Calculated properties

Calculations on ordered MnZr0.5Ti0.5O3 (#146) (ε_biax = +1.2% in the (0001) plane) with LDA+U (remark: not the ground state) yield a largest spin moment on one atom of 4.584 μB. With DFT-PBEsol, we obtain for CsBSe3 (P21/c) (-3% uniaxial strain along [010]) an energy relative to the unstrained cell of 1.651 meV/atom and a uniaxial stress, positive in tension of -0.614 GPa. Calculations on Cs2AgBiIBr5 (#107) with DFT-PBEsol yield a volume of 36.3 Å³ per atom. Calculations on TaMoCo4 (F-43m) with MACE-MPA-0 (machine-learned potential) yield a shear modulus (Hill average) of 74.37 GPa, a Young's modulus (Hill average) of 200.3 GPa, an elastic constant C11 of 313.4 GPa, an elastic constant C12 of 170.7 GPa and an elastic constant C44 of 76.46 GPa.